Computed values

crystal; symmetry; system; functional; bulk modulus B [GPa]
MoIr3Al2; P4/mmm; -; r2SCAN; 280
IrBi2; C2/m, No. 12; -; SevenNet-l3i5 (machine-learned potential); 41
TiRhCoCd; F-43m, No. 216; -; HSE06; 186
Ti4TaC5; I4/m; on the lattice of Zr4TaC5; r2SCAN; 110
Ca5Bi2OSe; P4/mmm, No. 123; -; PBEsol; 49
Mg2Pd; Fm-3m, No. 225; -; PBEsol; 62
ScAgTe2; P3m1, No. 156; -; MACE-MPA-0 (machine-learned potential); 42
KLuO2; P6_3/mmc, No. 194; -; MACE-MPA-0 (machine-learned potential); 86